* aqueous [Ni(H2O)6]²⁺, octahedral, triplet: ωB97M-V/SMD//B3LYP-D4 with no outer waters smallest Ni–O(water) Wiberg bond index (WBI) 0.16, highest WBI among the Ni–H2O bonds 0.17